DFT results

Bi₂Zr₆As [P31m], Hf dopant on a Zr site (11-fold site), 1 out of 18 by DFT (LDA) (remark: doubtful: it includes the strain energy of another functional's geometry) → substitution energy 0.48 eV
InPd₃ [Pm3̄m], Bi dopant on a Pd site, 1 out of 24 by DFT-PBEsol → substitution energy -0.22 eV
Cu₁₉Ag [P1̄], neutral missing Cu atom (site 9 of 10), supercell size: 40 atoms by DFT-r2SCAN → average outward movement of the atoms coordinating the defect site -0.027 Å, maximum host-atom displacement Δr_max 0.052 Å
Al₈Ir₂V [Immm], Si dopant on an Al site (next to 7 Al, 3 Ir and 1 V), 1 out of 32 by DFT-HSE06 → substitution energy 0.36 eV
Bi₂YLa [R3̄m], Si dopant on a Bi site, 1 out of 14 by DFT (LDA) (remark: doubtful: it includes the strain energy of another functional's geometry) → substitution energy 1.36 eV
TiK₂Br₄I₂ [C2/m], Nb dopant on a Ti site, 1 out of 4 by SOGGA11-X → theoretical energy gap between occupied and unoccupied states 3.623 eV, total magnetic moment per cell 1 μB, largest on-site spin moment 0.795 μB
MgAgAs-type PtTiGe, Pd dopant on a Ti site, 1 out of 8 by DD-RSH-CAM → theoretical maximum gap around the Fermi energy 0.719 eV
Sc₄Sb₃Se [Cmmm], neutral native Sc interstitial, supercell size: 32 atoms by DFT-PBEsol → density of states within about 0.4 eV of the Fermi energy 0.430 states/eV per atom
IrBa [P6₃/mmc], neutral missing Ir atom, supercell size: 32 atoms by DFT-PBEsol (remark: doubtful) → density of states within about 0.4 eV of the Fermi energy 0.695 states/eV per atom
Al₂Th₂C₃(010) surface [Pnnm], 5.8 Å thick by r²SCAN+SOC → ionization energy 3.32 eV
ZnTi₄N₃ [P6₃/mmc] by v2-sregTM → density of states within about 0.4 eV of the Fermi energy 0.466 states/eV per atom
Co₅NbSc₄ [P4/mmm] by DFT-PBEsol → vt (polycrystal) 2.982 km/s, θD^el 406.7 K
PtHf₃S₈, neutral missing Hf atom (site 1 of 2) in a sheet, 36-site supercell, all Δμ = 0 relative to the elemental phases by MACE-MPA-0 (machine-learned potential) → E_form 6.59 eV
Cu₂RbI₃(001) surface [Pnma], 16.6 Å thick by HSE12s (remark: doubtful: it includes the strain energy of another functional's geometry) → E_surf 0.09 J m⁻²
SnWS₂Te₂ [Cm], two-dimensional structure, 2-layer by r²SCAN+rVV10 → ⟨dNN⟩ 2.548 Å, distance between the outermost atomic planes 9.909 Å, average spacing between adjacent layers 6.443 Å
CrMnF₅ [C2/c], Cd dopant on a Cr site, 16.7% Cd substitution by r²SCAN+rVV10 → theoretical maximum gap around the Fermi energy 1.446 eV, theoretical energy gap between occupied and unoccupied states 0.000 eV
MgCu3Ga2 [P63/mmc], (10-10) surface, 3.6 Å film by DFT-PBEsol → E_surf 1.39 J m⁻²
alpha-NiMoO4 [C2/m], Al substituting for Ni (site 1 of 2), 1 in 4 by DFT-r2SCAN → total magnetic moment per cell 5 μB, largest on-site spin moment 1.637 μB
FeSi₂ [P4/mmm], Ca dopant on a Fe site, 1 out of 8 by DFT-PBEsol → substitution energy 5.56 eV
In₂PdIrBa [Cmme] by r²SCAN+SOC → density of states within about 0.4 eV of the Fermi energy 0.545 states/eV per atom
Fe₂Cr₃MgO₈ [R3m], neutral missing O atom (next to 2 Cr and 2 Fe), supercell size: 28 atoms by DFT-r2SCAN → average outward movement of the atoms coordinating the defect site -0.013 Å, maximum host-atom displacement Δr_max 0.145 Å
SnIn₂Rh₂(100) surface [P4/mbm], 7.1 Å thick by DFT-r2SCAN → ⟨dNN⟩ 2.647 Å, film thickness measured between the outermost atomic centers 5.646 Å, smallest interatomic separation 2.616 Å
FrNa2Bi [Pmmn], (100) surface, 8.2 Å film by PET-MAD-S 1.6 (machine-learned potential) → E_surf 0.32 J m⁻²
stannite-type ZnCu₂SiTe₄, Mo dopant on a Si site, 1 out of 5 by DFT-r2SCAN → total magnetic moment per cell 2 μB, largest on-site spin moment 1.631 μB